{"compound": "RuNi₅Cu₂Al₈", "space_group": "Cmmm, no. 65", "method": "PBE", "V/N [Å3/atom]": 12.6}
{"compound": "vacancy-ordered double perovskite Cs₂TiCl₆", "method": "PBEsol", "average electron effective mass [m_e]": 2.54}
{"compound": "Nb2CN", "space_group": "R-3m", "system": "-2.25% biaxial strain in the (0001) plane", "method": "PBEsol", "V/N [Å3/atom]": 10.5}
{"compound": "Zr₂Ta₂Si₃Ge", "space_group": "Pm, no. 6", "method": "PET-MAD-S 1.6 (machine-learned potential)", "formation energy per atom [eV/atom]": -0.40}
{"compound": "NbTaCSi", "space_group": "P4/mmm", "method": "PBEsol", "density of states N(E) averaged over approximately EF ± 0.2 eV [states/eV per atom]": 0.515, "average vF [10⁵ m/s]": 5.951}
{"compound": "In4P2AsSb", "space_group": "Pm", "method": "PBE", "formation energy per atom [eV/atom]": -0.17}
{"compound": "α-Si₃N₄", "system": "+3.6% shear strain between [0001] and [1-100]", "method": "GFN1-xTB (tight binding)", "remark": "doubtful", "harmonic average of the effective mass of holes over crystal directions [m_e]": 2.520}
{"compound": "AlI₃", "system": "ultrathin sheet", "method": "PET-OMAD-S (machine-learned potential)", "lowest q = 0 optical phonon frequency ν_opt (minus sign if imaginary) [1/cm]": 46.77}
{"compound": "TiTaNb2N4", "space_group": "P3m1", "method": "LDA", "remark": "doubtful: it includes the strain energy of another functional's geometry", "formation energy per atom [eV/atom]": -1.91}
{"compound": "CdZnAsI", "space_group": "R3m, no. 160", "method": "PET-MAD-S 1.6+D3(BJ) (machine-learned potential)", "lowest q = 0 optical phonon frequency ν_opt (minus sign if imaginary) [1/cm]": 42.61}
{"compound": "antifluorite Mg2Ge", "space_group": "Fm-3m", "lab value": "shear modulus 46.8 GPa (Voigt average from measured stiffnesses), C11 118 GPa (single crystal, 298 K, adiabatic), C12 23 GPa, C44 46.5 GPa", "method": "LDA", "G_VRH [GPa]": 46.22, "E_Hill [GPa]": 108.9, "elastic stiffness c11 [GPa]": 118.5, "elastic stiffness c12 [GPa]": 25.48, "elastic stiffness c44 [GPa]": 46.04, "νH": 0.178}
{"compound": "HgFeV₃O₁₀", "space_group": "C2/m, no. 12", "method": "PBE+U", "total magnetic moment per atom [μB per atom]": 0.27}